- Sr2BaCa3N2Sb2 (Fmmm): vdW-DF2 E_f -1.07 eV/atom
- Ca₃Y₃As₂PS₃ (Cm, #8): r²SCAN+rVV10 E_f -2.12 eV/atom
- LiO₂ (Pa3̄, #205): MACE-MPA-0 (machine-learned potential) E_f -1.09 eV/atom
- La₄AsTe₃ (R3̄m, #166): PET-MAD-S 1.6 (machine-learned potential) E_f -1.88 eV/atom
- ordered Hg₀.₂₅Zn₀.₇₅S₀.₇₅Te₀.₁₂₅Se₀.₁₂₅ (Pm, #6): MACE-MPA-0+D3(BJ) (machine-learned potential) E_f -0.60 eV/atom
- ZrNb₂CN₂ (P3̄m1, #164): optB88-vdW (remark: doubtful: it includes the strain energy of another functional's geometry) E_f -1.27 eV/atom
- ordered Hf₀.₅Zr₀.₅Ge (Pmc2₁, #26): rev-vdW-DF2 (remark: doubtful: it includes the strain energy of another functional's geometry) E_f -0.70 eV/atom
- CrGaSe3 (P21/m): DFT (LDA) (remark: doubtful: it includes the strain energy of another functional's geometry) E_f -0.42 eV/atom
- Mg₂Cd₄S₄TeSe (Cm, #8): DFT-PBEsol E_f -0.78 eV/atom
- Bi₃SbS₂Se₂Te₂ (Pm, #6): PET-OMat-S+D3(BJ) (machine-learned potential) E_f -0.34 eV/atom
- Ni₇RhPd₂ (C2, #5): DFT-HSE06 E_f -0.18 eV/atom
- Pb₃CdTe₄ (Cmmm, #65): PET-OMAD-S (machine-learned potential) E_f -0.34 eV/atom